Calculated properties

Q: What does HSE06+D3 give for a 2D sheet of In$_{2}$S$_{2}$Se (R$\bar{3}$m) (number of layers: 1)?
A: The electron effective mass is 0.24 mₑ.

Task: estimate the HSE06 result for a thin (100)-oriented layer of Ta-Nb-W-Mo compound TaNb$_{2}$W$_{2}$Mo (ca. 10 Å thick, in the ordered crystal's own setting, outermost Mo sites occupied by Ti).
Answer: calculated energy gap 0.00 eV

Q: What does r²SCAN give for L10 VIr?
A: The mean density of states in a window of roughly ±0.4 eV centred on E$_{F}$ is 1.021 states/eV per atom.

Task: estimate the r2SCAN+D3(BJ) result for Ba$_{3}$SiS$_{3}$O$_{2}$ (Cmm2).
Answer: electron effective mass 0.95 mₑ